Computed values

DFT (r2SCAN) gives Ti47NiGe48 [Pm] a mean atomic volume of 15.9 Å^3/atom. r²SCAN+rVV10 gives CaLaAsTe [F-43m] a mean atomic volume of 30.8 Å^3/atom. DFT (r2SCAN) predicts that Na2ThP2 [P-3m1] has a mean atomic volume of 24.6 Å^3/atom. r²SCAN+rVV10 gives KNaSb(AsF6)F4 [P1] a mean atomic volume of 15.1 Å^3/atom. hybrid DFT (HSE06) gives MgRu(SO4)2 [C2/m] a mean atomic volume of 11.2 Å^3/atom. r²SCAN+D4 predicts that Ra5Hg3Sb [Cmmm] has a mean atomic volume of 42.4 Å^3/atom. DFT (r2SCAN) gives NaRh4Si3 [P4/mmm] a mean atomic volume of 15.5 Å^3/atom. DFT (r2SCAN) gives BiPtTe [Pca21] a mean atomic volume of 25.3 Å^3/atom.